Simulation summary

compound; symmetry; system; theory; V/N [Å³ per atom]
Cu4In3GaO8; P2/m; at 6 GPa; MACE-MPA-0 (machine-learned potential); 13.0